| crystal | method | remark | result |
|---|---|---|---|
| InAlSb (87.5% In)/In₀.₅₆₂₅Al₀.₃₇₅Ga₀.₀₆₂₅Sb heterojunction, coherently strained to (001)-oriented In₀.₈₇₅Al₀.₁₂₅Sb | HSE06+SOC | - | E_c(In₀.₅₆₂₅Al₀.₃₇₅Ga₀.₀₆₂₅Sb) - E_c(In₀.₈₇₅Al₀.₁₂₅Sb) 0.209 eV; E_v(In₀.₈₇₅Al₀.₁₂₅Sb) - E_v(In₀.₅₆₂₅Al₀.₃₇₅Ga₀.₀₆₂₅Sb) 0.040 eV; calculated band gap of In₀.₈₇₅Al₀.₁₂₅Sb 0.305 eV; calculated band gap of In₀.₅₆₂₅Al₀.₃₇₅Ga₀.₀₆₂₅Sb 0.554 eV |
| NbIr3 on Ga2AsSb(110) | r2SCAN | - | interface energy 1.23 J m-2 |
| TiSi(001)/UN₂(111) | r²SCAN+rVV10 | - | shortest interfacial contact distance 1.78 Å; interface dipole Δ -0.81 eV |
| GaN(000-1) contacted by PdBi₂ | r²SCAN with HSE06 band edges | this method failed its lab check | n-SBH 1.88 eV; p-SBH 1.28 eV |
| Pb₂O₃(100)/Cu₃VSe₄(110) | r²SCAN+rVV10 | - | W_sep 0.83 J m-2; shortest interfacial contact distance 1.90 Å; interface dipole Δ -0.39 eV |
| TaS₂/single-layer PbI₂ contact | r²SCAN+rVV10 with HSE06 band edges | this method failed a lab check: a barrier's change between two contacts, against spectra | p-SBH 0.807 eV |
| AlAsP (93.75% P)/GaAsP (93.75% P) heterojunction, coherently strained to (001)-oriented GaP | HSE06+SOC | - | E_c(GaAs₀.₀₆₂₅P₀.₉₃₇₅) - E_c(AlAs₀.₀₆₂₅P₀.₉₃₇₅) 0.607 eV; E_v(AlAs₀.₀₆₂₅P₀.₉₃₇₅) - E_v(GaAs₀.₀₆₂₅P₀.₉₃₇₅) -0.588 eV; calculated band gap of AlAs₀.₀₆₂₅P₀.₉₃₇₅ 2.135 eV; calculated band gap of GaAs₀.₀₆₂₅P₀.₉₃₇₅ 2.154 eV |
| Si₂N₂O(010)/Nb(100) | r²SCAN+rVV10 | this method missed its lab check | film-normal component of the film material's bulk static dielectric tensor 6.12; bulk ε_∞ of the film material along the surface normal 3.27 |
| Rh(111) in contact with ZnWO₄(010) | r²SCAN+rVV10 | - | interfacial separation 2.00 Å |
| P63/mmc RhTe(10-10) on R-3c InF3(01-12) | r²SCAN+rVV10 | - | shortest interfacial contact distance 2.50 Å; interface dipole Δ -0.52 eV |
| KTa₀.₅Nb₀.₅O₃/SrZrO₃ heterojunction, coherently strained to (001)-oriented PrScO₃ | a dielectric-dependent hybrid+SOC | - | E_v(KTa₀.₅Nb₀.₅O₃) - E_v(SrZrO₃) 0.489 eV; calculated band gap of KTa₀.₅Nb₀.₅O₃ 3.208 eV; calculated band gap of SrZrO₃ 5.876 eV |
| Ti3Tl on amorphous ZrO2 | r²SCAN with HSE06 band edges | a learned potential made the glass; doubtful | p-SBH 4.134 eV |